DFT results

## CdS (space group R3m), (11-20) surface, 10.3 Å film
HSEsol results
calculated E_gap: 2.52 eV
measured: bulk CdS (phase not stated): band gap 2.4 eV (bulk crystal)